Computed values

Crystal; Space group; Functional; Result
Ba2Pd4GeSb3; P-4m2, no. 115; r2SCAN meta-GGA; DOS at EF with SOC 0.52 per eV per atom
Au-Hf-In compound Au2HfIn; P4/mmm, no. 123; r2SCAN meta-GGA; DOS at EF with SOC 0.45 per eV per atom
Mg-Pt-In compound Mg3PtIn; C2/m, no. 12; r2SCAN meta-GGA; DOS at EF with SOC 0.24 per eV per atom
Ta-Pd-Cu compound TaPd6Cu; P4/mmm, no. 123; r2SCAN meta-GGA; DOS at EF with SOC 0.67 per eV per atom
stannous sulfide; Amm2, no. 38; r²SCAN+rVV10; DOS at EF with SOC 0.04 per eV per atom
Pt-Cu-Zn compound Pt2Cu3Zn6; P1, no. 1; r2SCAN meta-GGA; "DOS at EF with SOC 0.25 per eV per atom; SOC-corrected cohesive energy 3.06 eV atom⁻¹"
Mg-Pt-Zn compound MgPt4Zn3; I4/mmm, no. 139; r2SCAN meta-GGA; "DOS at EF with SOC 0.22 per eV per atom; SOC-corrected cohesive energy 4.02 eV atom⁻¹"
Mg2Au2SbAs; Pm, no. 6; r2SCAN meta-GGA; DOS at EF with SOC 0.11 per eV per atom